Simulation summary

HSE06//r2SCAN+rVV10 gives the reaction 1/2 O2(g) → O(surface) on Ge(111):Cl (1 ML Cl on the top Ge atoms) after adsorption of 7.2 O per nm² (simulation cell with a 1.25 nm² cross-section parallel to the surface) (remark: r2SCAN+rVV10 missed its lab check on metals; a rebuilt layer, which a real surface needn't reach) an integral reaction energy at this coverage, averaged from zero coverage of -2.03 eV and an incremental reaction energy, averaged from 2.4 per nm² up to this coverage of -2.20 eV.
r2SCAN+rVV10 predicts that the reaction HCl(g) → HCl(surface, split or whole) on reconstructed NH$_2$-bearing α-cristobalite SiO$_2$(101) carrying 4.9 adsorbed HCl per nm² (simulation cell with a 1.63 nm² cross-section parallel to the surface) (remark: not checked against measurements; the surface is metastable, as it has a lower form) has an integral reaction energy at this coverage, averaged from zero coverage of -1.04 eV and an incremental reaction energy, averaged from 3.7 per nm² up to this coverage of -1.11 eV.
HSE06//r2SCAN+rVV10 gives the reaction N(g) → N(surface) on N/InP(110) with 2.7 N atoms nm⁻² adsorbed on the originally clean surface (simulation cell with a 1.47 nm² cross-section parallel to the surface) (remark: r2SCAN+rVV10 missed its lab check on metals; a rebuilt layer, which a real surface needn't reach) an integral reaction energy at this coverage, averaged from zero coverage of -4.61 eV.
RPBE//r2SCAN+rVV10 gives the reaction O(g) → O(surface) on iridium (100) surface, bare before adsorption, with 27.2 × 10¹⁴ O atoms/cm² adsorbed (simulation cell with a 1.18 nm² cross-section parallel to the surface) (remark: r2SCAN+rVV10 missed its lab check; a rebuilt layer, which a real surface needn't reach) an integral reaction energy at this coverage, averaged from zero coverage of -3.76 eV.
RPBE//r2SCAN+rVV10 predicts that the reaction 1/2 Cl2(g) → Cl(surface) on rhodium (111) surface, bare before adsorption, with 8.0 × 10¹⁴ Cl atoms/cm² adsorbed (simulation cell with a 0.75 nm² cross-section parallel to the surface) (remark: r2SCAN+rVV10 missed its lab check; r2SCAN+rVV10's magnetism here may be an artefact) has an integral reaction energy at this coverage, averaged from zero coverage of -1.21 eV and an incremental reaction energy, averaged from 5.4 per nm² up to this coverage of -0.52 eV.
rev-vdW-DF2//r2SCAN+rVV10 predicts that the reaction F(g) → F(surface) on gold (111) surface, bare before adsorption, with 20.6 × 10¹⁴ F atoms/cm² adsorbed (simulation cell with a 0.87 nm² cross-section parallel to the surface) (remark: r2SCAN+rVV10 missed its lab check; a rebuilt layer, which a real surface needn't reach) has an integral reaction energy at this coverage, averaged from zero coverage of -2.70 eV.
rev-vdW-DF2//r2SCAN+rVV10 predicts that the reaction 1/2 F2(g) → F(surface) on F adsorbed on clean Si(111)-2×2 (adatom and rest-atom structure), 2.6 atoms/nm² (simulation cell with a 1.53 nm² cross-section parallel to the surface) (remark: r2SCAN+rVV10 missed its lab check on metals; a rebuilt layer, which a real surface needn't reach) has an integral reaction energy at this coverage, averaged from zero coverage of -4.63 eV and an incremental reaction energy, averaged from 1.3 per nm² up to this coverage of -4.73 eV.
RPBE//r2SCAN+rVV10 gives the reaction 1/2 H2(g) → H(surface) on 4H-SiC(0001), with one H on each top Si atom, after adsorbing 12.2 H per nm² (0.98 nm² cell) (remark: r2SCAN+rVV10 missed its lab check on metals; a rebuilt layer, which a real surface needn't reach; on the hexagonally stacked one of this polytype's two terraces) an integral reaction energy at this coverage, averaged from zero coverage of 0.16 eV and an incremental reaction energy, averaged from 8.1 per nm² up to this coverage of 0.18 eV.
RPBE//r2SCAN+rVV10 predicts that the reaction F(g) → F(surface) on initially bare W(100), after adsorbing 30.0 F per nm² (0.80 nm² cell) (remark: r2SCAN+rVV10 missed its lab check; a rebuilt layer, which a real surface needn't reach; r2SCAN+rVV10's magnetism here may be an artefact) has an integral reaction energy at this coverage, averaged from zero coverage of -4.26 eV.
r2SCAN+rVV10 predicts that the reaction Br(g) → Br(surface) on molybdenum (211) surface, bare before adsorption, with 1.0 × 10¹⁴ Br atoms/cm² adsorbed (simulation cell with a 0.97 nm² cross-section parallel to the surface) (remark: this method missed its lab check; r2SCAN+rVV10's magnetism here may be an artefact) has an integral reaction energy at this coverage, averaged from zero coverage of -4.42 eV.
RPBE//r2SCAN+rVV10 predicts that the reaction F(g) → F(surface) on silver (100) surface, bare before adsorption, with 24.1 × 10¹⁴ F atoms/cm² adsorbed (simulation cell with a 1.33 nm² cross-section parallel to the surface) (remark: r2SCAN+rVV10 missed its lab check; a rebuilt layer, which a real surface needn't reach) has an integral reaction energy at this coverage, averaged from zero coverage of -2.92 eV.
HSE06//r2SCAN+rVV10 gives the reaction 1/2 H2(g) → H(surface) on wurtzite ZnO(10$\bar{1}$0) with 6.0 H/nm² adsorbed on the bare surface (simulation cell with a 1.34 nm² cross-section parallel to the surface) (remark: not checked against measurements) an integral reaction energy at this coverage, averaged from zero coverage of -0.34 eV.
RPBE//r2SCAN+rVV10 predicts that the reaction H2O(g) → O(surface) + H2(g) on O/GaAs(110) with 4.4 O atoms nm⁻² adsorbed on the originally clean surface (simulation cell with a 1.35 nm² cross-section parallel to the surface) (remark: r2SCAN+rVV10 missed its lab check on metals; a rebuilt layer, which a real surface needn't reach) has an integral reaction energy at this coverage, averaged from zero coverage of 0.21 eV.
r2SCAN+rVV10 predicts that the reaction HF(g) → HF(surface, split or whole) on initially bare α-Al2O3(1-102), after adsorbing 8.2 HF per nm² (1.22 nm² cell) (remark: not checked against measurements) has an integral reaction energy at this coverage, averaged from zero coverage of -2.24 eV and an incremental reaction energy, averaged from 6.6 per nm² up to this coverage of -2.23 eV.
r2SCAN+rVV10 gives the reaction Cl(g) → Cl(surface) on initially bare GaN(10-10), after adsorbing 6.1 Cl per nm² (0.99 nm² cell) (remark: not checked against measurements; a rebuilt layer, which a real surface needn't reach) an integral reaction energy at this coverage, averaged from zero coverage of -2.94 eV.
RPBE//r2SCAN+rVV10 gives the reaction HF(g) → F(surface) + 1/2 H2(g) on initially bare Ru(10-10), after adsorbing 6.5 F per nm² (0.92 nm² cell) (remark: r2SCAN+rVV10 missed its lab check; its electronic state is in doubt; r2SCAN+rVV10's magnetism here may be an artefact) an integral reaction energy at this coverage, averaged from zero coverage of -0.22 eV.